adsorbate-free Co(0001), surface Co atom (bonded to 9 Co, and to S of the adsorbate; 0.1 Å above the adsorbate-free surface's top heavy atom; one of 2 alike) beside intact adsorbed BuSH, coverage 1.19 × 10¹⁴ cm⁻²; PBEsol ΔSCF on r²SCAN+rVV10 geometries (remark: its lab check passed, but had no case like this; at best metastable, as a reacted form is lower; about the mean of a spin-split line); Co 2p3/2 relative binding energy (substrate line set to zero): -0.14 eV
hexagonal AlN [P6₃mc], interstitial Li atom at an edge-type threading dislocation (a-type), Burgers vector 1/3⟨11-20⟩, line along [0001], glide plane (1-100), core structure: 4 ring, one defect per 10.0 Å of line; DFT-r2SCAN (remark: this method missed its lab check in Si; the clean core has a lower form, which was corrected for; the core shifts or is rebuilt, so it depends on the defects' spacing); segregation energy to the dislocation for charge state +1, sign chosen so that positive means attraction: 1.57 eV
InGaZnO₄ in the amorphous phase, Ga atom (neighbours O at 1.83, 1.90 and 1.91 Å; H at 1.52 Å; nearest metal Zn at 2.85 Å; 1.52 Å from the defect) at an O vacancy holding one H (charge -1; as H on metal; the missing O was bonded to 1 In, 1 Ga and 1 Zn; nearest metals Zn at 1.7 Å, In at 1.9 Å, Ga at 2.3 Å, Ga at 2.6 Å and Ga at 3.1 Å); LAK ΔSCF on r²SCAN geometries (remark: not checked against measurements; a learned potential made the glass; it may ionize in a larger cell; metals trap two of the electrons, and in HSE06 such forms are almost never as stable as charge +1; without the cell's charged background, about 0.2 eV higher per unit of positive charge); Ga 2p binding energy relative to the average for gallium in the defect-free film: -0.36 eV
zircon (ZrSiO₄), barium incorporated on the zirconium sublattice; r²SCAN with HSE06 band edges (remark: a further charge may be stable); most positive thermodynamically stable charge state: 0.00 e; lowest thermodynamically stable charge state: -2 e